Calculated properties

Sr4AuZn3 [Pmm2], neutral xenon interstitial (Xe_i), 32-atom cell, from the pure elements
functional: r2SCAN+SOC
remark: doubtful: it includes the strain energy of another functional's geometry
energy of formation: 3.0 eV

GaAl3As4 [R3m], neutral gallium vacancy (V_Ga) (site 2 of 2), 48-atom cell, from the pure elements
functional: PBEsol
energy of formation: 3.4 eV